Computed values

KLiHI (space group #99) by MS2 → calculated band gap 4.4 eV